DFT results

With DFT (PBEsol), we obtain for a neutral N vacancy (Vac_N) (5-fold site) in orthorhombic Ba2VN3 (No. 63) (36-site supercell) (remark: doubtful: the moment doesn't fit the electron count, so bands are partly filled on this k-mesh) a net spin moment of the cell of 0.613 μB and a largest spin moment on one atom of 0.075 μB.
Calculations on Gd substituting for Cd in Cu2CdSiS4 (Pmn21) (1 in 4) with PBEsol+SOC (remark: doubtful) yield a net spin moment of the cell of 7.104 μB, a largest spin moment on one atom of 6.585 μB and a largest orbital moment on one atom, in size of 0.578 μB.
With r2SCAN meta-GGA, we obtain for Fe-site P (P_Fe) in rhombohedral BFO (1 out of 6) a net spin moment of the cell of 3 μB and a largest spin moment on one atom of 3.894 μB.
With DFT (PBEsol), we obtain for Ni-site Pd (Pd_Ni) in tetragonal Fe2IrCo2NiGa2 (No. 115) (1 out of 4) (remark: doubtful) a net spin moment of the cell of 35.45 μB.
Calculations on Ba-site Bi (Bi_Ba) in scheelite-type barium tungsten oxide (No. 88) (1 out of 4) with r2SCAN meta-GGA yield a net spin moment of the cell of 1 μB and a largest spin moment on one atom of 0.237 μB.
With MS-B86bl, we obtain for Si-site Bi (Bi_Si) in tetragonal silicon dioxide (SiO2) (No. 122) (1 out of 16) a net spin moment of the cell of 1 μB and a largest spin moment on one atom of 0.171 μB.
Calculations on neutral Sn on the Li site (Sn_Li) (site 1 of 2) in monoclinic Li2CoSnS4 (No. 7) (32-site supercell) with r2SCAN+rVV10 yield a net spin moment of the cell of 11 μB and a largest spin moment on one atom of 2.415 μB.
With r2SCAN+rVV10, we obtain for O-site C (C_O) (site 1 of 2) in orthorhombic perovskite lanthanum gallium oxide (1 out of 24) a net spin moment of the cell of 2 μB and a largest spin moment on one atom of 1.078 μB.
With r2SCAN meta-GGA, we obtain for a neutral Sr vacancy (V_Sr) in tetragonal Ba2SrNBi (No. 123) (30-site supercell) (remark: doubtful) a net spin moment of the cell of 0.500 μB and a largest spin moment on one atom of 0.253 μB.
With r2SCAN+rVV10, we obtain for Mn-site Fe (Fe_Mn) in a sheet of Mn2NiO8 (1 out of 6) a net spin moment of the cell of 7 μB and a largest spin moment on one atom of 1.407 μB.
Calculations on Ni-site Ge (Ge_Ni) in L12 MnNi3 (1 out of 24) with HSE06 hybrid DFT (remark: doubtful) yield a net spin moment of the cell of 47.17 μB.
With vdW-DF2, we obtain for O-site As (As_O) (5-fold site) in hexagonal barium monoaluminate (BaAl2O4) (No. 182) (1 out of 24) a net spin moment of the cell of 1.006 μB and a largest spin moment on one atom of 0.335 μB.
Calculations on S-site Sn (Sn_S) (site 8 of 8) in trigonal zinc(II) sulfide (ZnS) (No. 156) (Sn doping level: 4.17%) with r2SCAN meta-GGA yield a net spin moment of the cell of 2 μB and a largest spin moment on one atom of 0.371 μB.
Calculations on Ti-site Bi (Bi_Ti) (site 1 of 2) in monoclinic La2Ti2SiO9 (No. 12) (1 out of 4) with AM05 (remark: doubtful) yield a net spin moment of the cell of 0.345 μB and a largest spin moment on one atom of 0.065 μB.
Calculations on a neutral Pu vacancy (V_Pu) in hexagonal plutonium(III) chloride (PuCl3) (No. 176) (24-site supercell) with HSE06 hybrid DFT yield a net spin moment of the cell of 22 μB and a largest spin moment on one atom of 4.420 μB.
With DFT (PBEsol), we obtain for Rh-site Mn (Mn_Rh) in rhombohedral KRhTe2 (No. 160) (1 out of 7) a net spin moment of the cell of 4 μB and a largest spin moment on one atom of 3.726 μB.